Calculated properties

r2SCAN+rVV10 run on otherwise bare NiSi(010) slab (Pnma, with b the smallest lattice parameter) carrying 3.5 Br adatoms per nm², surface unit cell of 1.13 nm² (remark: a rebuilt layer, which a real surface needn't reach; from a provisional projection; the starting surface has a lower form) finished: ⟨ICOHP⟩ of Br–Si bonds, added Br bound to 1 Si = -6.04 eV, mean ICOBI per Br–Si bond, added Br with 1 Si neighbours = 0.86